Within harmonic transition-state theory on RPBE//rev-vdW-DF2, the reaction Ir(cod)* → Ir(cyclo[CH2CH2CHCHCH2CHCHCH])* + H* on Al/Ir-terminated IrAl(110) (cod: 1,5-cyclooctadiene) is found to have a log10 of the forward rate constant in s⁻¹ (200 °C) of 0.5, a log10 of the forward rate constant in s⁻¹ (300 °C) of 2.6, a log10 of the forward rate constant in s⁻¹ (400 °C) of 4.1 and a log10 of the backward rate constant in s⁻¹ (300 °C, per site at unit coverages) of 3.3.

Intact adsorbed (2,4-dimethylpentadienyl)(ethylcyclopentadienyl)ruthenium on pristine ruthenium (0001) substrate (coverage 0.99 per nm²) was studied in r²SCAN on r²SCAN+rVV10 geometries (remark: partly dissociated, with a bond stretched by over 18%), where its work function with the adsorbate equals 3.26 eV.

Within rev-vdW-DF2, the reaction RhF* → Rh* + F* on Rh(111) precovered with 6.0 N per nm² (1.01 nm² cell) (remark: this method puts whole depositions too far uphill; the layer has a lower arrangement that the search missed) is found to have a reaction energy (each species adsorbed separately) of 0.39 eV.

Within RPBE ΔSCF on r²SCAN+rVV10 geometries, a C atom (in C8H13Pt; bonded to 3 C and Pt) of reacted Pt(MeCp)Me3 (split into C8H13Pt (on W) and CH3 (on W)) on pristine tungsten (110) substrate (coverage 0.88 per nm²) (remark: its lab check passed, but had no case like this; other products may be lower) is found to have a core-level C 1s binding energy (from the Fermi level, calibrated to one measured line) of 284.51 eV.

A carbon atom occupying a nitrogen lattice site complexed with a titanium atom occupying an aluminum lattice site (C<sub>N</sub>–Ti<sub>Al</sub>) in wurtzite aluminum nitride (in its lowest form at each charge) was studied in r²SCAN (remark: its two charges lie on unlike sites or axes; not checked against measurements), where its transition level above valence band (0/-1) equals 4.31 eV, its pressure coefficient of the transition level's height above the valence band (0/-1) equals 17 meV/GPa and its pressure coefficient of the transition level's depth below the conduction band (0/-1) equals 25 meV/GPa.

A manganese atom occupying a silicon lattice site (Mn<sub>Si</sub>) in alpha-silicon nitride (on the 6c site with 4 N neighbours at a mean 1.74 Å, in the growth that favours it most, with chemical potentials relative to the elements of -0.66 eV for Mn and -1.6 eV for Si) was studied in r²SCAN with HSE06 band edges (remark: not checked against measurements), where its formation energy with Fermi level at valence band top (charge +1) equals 1.18 eV, its formation energy with Fermi level at valence band top (charge 0) equals 2.60 eV, its formation energy with Fermi level at valence band top (charge -1) equals 5.00 eV, its formation energy with Fermi level at valence band top (charge -2) equals 8.71 eV and its formation energy with Fermi level in mid gap equals 1.94 eV.

The reaction BuNH2 → C4H10N* + H* (by N-H scission, opening one of the surface's Si-O bonds; BuNH2 = butylamine) on a-SiO<sub>2</sub> with a surface OH coverage of 4.1 per nm² (1.45 nm² cell) was studied in HSE06-D3(BJ)//r²SCAN+rVV10 (remark: not checked against measurements; one patch of a glass that a learned potential made; the slab has a lower form), where its reaction energy (from the separated reactants to the adsorbed products) equals -0.64 eV.

crystalline germanium (Fd-3m) with 3.4×10²⁰ cm⁻³ of gallium impurities occupying 0.781% of the lattice sites (periodic array of neutral dopants, at the undoped r2SCAN lattice, no spin-orbit coupling, conduction band edge taken at L) was studied in LAK on r²SCAN geometries (remark: not checked against measurements), where its energy of the conduction valley at Γ relative to the band edge (undoped host) equals 0.032 eV, its change on doping in the energy of the conduction valley at Γ relative to the band edge equals 0.001 eV, its energy of the conduction valley at 0.81 of the way from Γ to X relative to the band edge (undoped host) equals 0.301 eV and its change on doping in the energy of the conduction valley at 0.81 of the way from Γ to X relative to the band edge equals -0.002 eV.

Within HSE, a sulfur atom occupying an oxygen lattice site (S<sub>O</sub>) in IGZO (InGaZnO<sub>4</sub>) in P2/m, No. 10 (Ga and Zn ordered in rows, charge +1, spin 1/2, on the O site with 2 Ga and 2 Zn at a mean 2.03 Å, about Cs symmetry, nucleus: O with 2 Ga at 1.89 Å and 1 Zn at 2.02 Å, 2.92 Å from the atom with the most spin) (remark: this charge is never the stable one) is found to have a principal ¹⁷O hyperfine value (smallest in size) of -8.41 MHz, a principal ¹⁷O hyperfine value (middle in size) of -8.52 MHz, a principal ¹⁷O hyperfine value (largest in size) of -27.8 MHz and a core-polarization part of the isotropic ¹⁷O hyperfine coupling of 5.13 MHz.

Fe on Sn's site in rutile SnO2 in P42/mnm (charge +1, 3 unpaired electrons) was studied in GGA-PBEsol (remark: sensitive to a small gap between the defect's levels), where its stretching force constant between Fe and O (the 4 nearest O) equals 4.0 eV/Å² and its stretching force constant between Fe and O (the 5th to 6th nearest O) equals 2.0 eV/Å².

The hydrogen interstitial complexed with the hydrogen interstitial (H<sub>i</sub>–H<sub>i</sub>) in sinoite (disilicon dinitride oxide) (charge 0, Cs symmetry, local vibrational mode: the only one, mainly a stretch of H-H) was studied in r²SCAN, where its anharmonic fundamental wavenumber (along this mode alone) equals 4277 cm-1, its anharmonic first-overtone wavenumber equals 8342 cm-1, its anharmonic fundamental wavenumber (with D in place of both H) equals 3070 cm-1, its anharmonic H/D wavenumber ratio equals 1.393 and its anharmonic change of the wavenumber (from the harmonic one) equals -4.6 %.

an O vacancy holding one H in amorphous In-Ga-Zn oxide (In:Ga:Zn = 2:1:1) was studied in DD-PBE0 (remark: a learned potential made the glass; not checked against measurements), where its standard deviation over sites of the reaction energy per H of filling the vacancy from H2 gas (charge 0 when empty and +1 when filled, Fermi level at the conduction band minimum) equals 0.34 eV and its standard deviation over sites of the reaction energy per H of filling the vacancy from H2 gas (charge +2 when empty and +1 when filled, Fermi level at the conduction band minimum) equals 0.39 eV.